r2SCAN+rVV10 predicts that amorphous Sn31In30Ga22W17 oxide (remark: a learned potential made the glass; this method failed its lab check; its conductivities tend to be low) has a 100 K thermal conductivity by the Allen-Feldman (AF) method of 0.388 W/(m K), a 150 K thermal conductivity by the Allen-Feldman (AF) method of 0.508 W/(m K), a 200 K thermal conductivity by the Allen-Feldman (AF) method of 0.590 W/(m K), a 250 K thermal conductivity by the Allen-Feldman (AF) method of 0.647 W/(m K), a 400 K thermal conductivity by the Allen-Feldman (AF) method of 0.740 W/(m K) and a 500 K thermal conductivity by the Allen-Feldman (AF) method of 0.769 W/(m K).

r2SCAN+rVV10 predicts that amorphous As30Ge24S26Se20 (remark: a learned potential made the glass; this method failed its lab check; its conductivities tend to be low) has a 100 K thermal conductivity by the Allen-Feldman (AF) method of 0.141 W/(m K), a 150 K thermal conductivity by the Allen-Feldman (AF) method of 0.153 W/(m K), a 200 K thermal conductivity by the Allen-Feldman (AF) method of 0.158 W/(m K), a 250 K thermal conductivity by the Allen-Feldman (AF) method of 0.161 W/(m K), a 400 K thermal conductivity by the Allen-Feldman (AF) method of 0.164 W/(m K) and a 500 K thermal conductivity by the Allen-Feldman (AF) method of 0.165 W/(m K).

r2SCAN+rVV10 predicts that zirconium hafnium oxynitride glass (Hf/(Zr+Hf) = 0.39, N/(N+O) = 0.5) (remark: a learned potential made the glass; this method failed its lab check; its conductivities tend to be low) has a 100 K thermal conductivity by the Allen-Feldman (AF) method of 0.434 W/(m K), a 150 K thermal conductivity by the Allen-Feldman (AF) method of 0.601 W/(m K), a 200 K thermal conductivity by the Allen-Feldman (AF) method of 0.725 W/(m K), a 250 K thermal conductivity by the Allen-Feldman (AF) method of 0.814 W/(m K), a 400 K thermal conductivity by the Allen-Feldman (AF) method of 0.955 W/(m K) and a 500 K thermal conductivity by the Allen-Feldman (AF) method of 0.999 W/(m K).

r2SCAN+rVV10 predicts that Hf0.79La0.21O1.9 glass (remark: a learned potential made the glass; this method failed its lab check; its conductivities tend to be low) has a 100 K thermal conductivity by the Allen-Feldman (AF) method of 0.411 W/(m K), a 150 K thermal conductivity by the Allen-Feldman (AF) method of 0.557 W/(m K), a 200 K thermal conductivity by the Allen-Feldman (AF) method of 0.666 W/(m K), a 250 K thermal conductivity by the Allen-Feldman (AF) method of 0.744 W/(m K), a 400 K thermal conductivity by the Allen-Feldman (AF) method of 0.866 W/(m K) and a 500 K thermal conductivity by the Allen-Feldman (AF) method of 0.903 W/(m K).